Computed values

A15 V3Ir, +2.4% biaxial strain in the (110) plane, other dimensions held; r2SCAN; energy relative to the unstrained cell: 26.71 meV/atom; mean in-plane stress, positive in tension: 12.76 GPa
Co8P8Te5Se3 (P1), -3% biaxial strain in the (001) plane; PET-OMAD-S (machine-learned potential); energy relative to the unstrained cell: 30.97 meV/atom; mean in-plane stress, positive in tension: -11.12 GPa